{"compound": "ordered AlP0.5As0.5", "space_group": "R3m", "method": "LDA", "bulk modulus [GPa]": 82}
{"compound": "Pb2HfZrO6", "space_group": "R3m", "method": "PBE", "bulk modulus [GPa]": 124}
{"compound": "ordered LuGa0.5Al0.5O3", "space_group": "R3", "method": "PBEsol", "bulk modulus [GPa]": 193}
{"compound": "InAl2As2Sb", "space_group": "Imm2", "method": "PET-OMAD-S (machine-learned potential)", "bulk modulus [GPa]": 56}
{"compound": "SrIn2SbP", "space_group": "P63mc", "method": "PBE", "bulk modulus [GPa]": 39}
{"compound": "Al3As2Sb", "space_group": "I-4m2", "method": "PBE", "bulk modulus [GPa]": 59}
{"compound": "NbW", "space_group": "Cmmm", "method": "PBE", "bulk modulus [GPa]": 241}
{"compound": "ordered AlP0.6Sb0.4", "space_group": "R3m", "method": "PET-MAD-S 1.6 (machine-learned potential)", "bulk modulus [GPa]": 65}
{"compound": "intermetallic IrNiCu2", "space_group": "Pmm2", "method": "MACE-MPA-0 (machine-learned potential)", "bulk modulus [GPa]": 172}
{"compound": "ordered Sn0.2Si0.3Ge0.5", "space_group": "C2", "method": "GFN1-xTB (tight binding)", "bulk modulus [GPa]": 75}
{"compound": "Ti4CN3", "space_group": "Pmmm", "method": "PET-MAD-S 1.6 (machine-learned potential)", "bulk modulus [GPa]": 252}
{"compound": "hafnium tin sulfide HfSnS4", "space_group": "P-3m1", "method": "r2SCAN+rVV10", "bulk modulus [GPa]": 38}
{"compound": "ordered AgGa0.5Al0.5S2", "space_group": "Aem2", "method": "PBEsol", "bulk modulus [GPa]": 69}
{"compound": "Si", "method": "WC", "bulk modulus [GPa]": 94, "experiment": "bulk modulus = 98 GPa (cubic diamond, 298 K)"}
{"compound": "intermetallic TiIrAl", "space_group": "P3m1", "method": "PET-OMat-S (machine-learned potential)", "bulk modulus [GPa]": 142}
{"compound": "intermetallic Au3Zn", "space_group": "Pm-3m", "method": "PBEsol", "bulk modulus [GPa]": 159}